According to DFT (PBEsol), the (010) surface plane of Al2InNiIr2Ti3 (Amm2, #38) (12.5 Å thick film) has a work function of 4.39 eV. At the hybrid DFT (HSE06) level, the (110) surface of Au3In2Bi2 (C2/m) (4.1 Å film) (remark: doubtful: the cells may differ in a second way, such as a distortion that only some of them made, so their differences needn't come from the stated change) shows a work function of 4.34 eV. According to r2SCAN+SOC, the (010) surface plane of Ga2Ag7Au2 (C2/m, #12) (8.0 Å thick film) has a work function of 4.36 eV. At the DFT (LDA) level, the (100) surface plane of InGeTe3 (P21/m, #11) (11.1 Å thick film) shows a work function of 4.96 eV.